First-principles data

| formula | space group | method | result |
|---|---|---|---|
| potassium europium double molybdate | P-1 | r2SCAN meta-GGA | density of states effective mass for electrons 15 m₀; NC (300 K) 1.4e+21 cm⁻³; gap to the next-higher conduction band in the same spin channel 0.00 eV; opposite-spin CB edge relative to the overall CB minimum 3.36 eV; hole effective mass 9.4 m₀; mh* (DOS) 6.4 m₀ |
| Sc3MoN4 | P2/c | HSE06 hybrid DFT | calculated minimum direct band gap 1.45 eV |
| InCrVCl6 | P312 | r2SCAN+U+rVV10 shifted to the HSE06 gap | calculated blueshift of the absorption onset from the bandgap 0.23 eV; threshold energy for direct absorption of 10 per micrometer 1.79 eV; direct absorption coefficient at 589 nm 11 per μm; η_max of an ideal 0.5 μm thick solar cell (direct transitions only) 20.4 % |
| AcPtAl2Ge | I4mm | r2SCAN meta-GGA | mean imaginary dielectric constant ε₂ due to interband transitions at wavelengths of 800 to 2500 nm 31 |
| KTaBr3Cl3 | R3m | r2SCAN+rVV10 | in-plane (ab) hole effective mass 1.3 m₀; hole effective mass along the c axis 3.5 m₀ |
| Tutton salt Tl2Mn(SeO4)2·6H2O | - | r2SCAN+U | 1s orbital population per H atom (occupied states) 0.4; mean energy of the filled hydrogen 1s states measured from the valence band edge -8.15 eV; 4p orbital population per Se atom (occupied states) 1.4; mean energy of the filled selenium 4p states measured from the valence band edge -6.53 eV; 2p orbital population per O atom (occupied states) 5.0; mean energy of the filled oxygen 2p states measured from the valence band edge -4.21 eV |
| KOsH2Br8 | P-1 | r2SCAN+rVV10 | net magnetic moment μ 0.00 μB per atom |
| RbCuPaTe4 | P21/m | HSE06 hybrid DFT | calculated electronic band gap Eg with SOC included 0.00 eV |